Computed values

Crystal, Case, Method, Remark, Energy of substitution [eV]
Td-WTe2, "I replacing Te (site 3 of 4), site fraction 1/16", r2SCAN+rVV10, doubtful: it includes the strain energy of another functional's geometry, 0.32